Computed values

Q: What does PBE+D3(BJ) give for a sheet of Nb3MoS8 in Cm (1 layer)?
A: The ⟨dNN⟩ is 2.441 angstrom, the thickness d from the bottommost to the topmost atom is 3.148 angstrom, the length of lattice vector a is 3.275 angstrom and the lattice parameter b is 11.35 angstrom.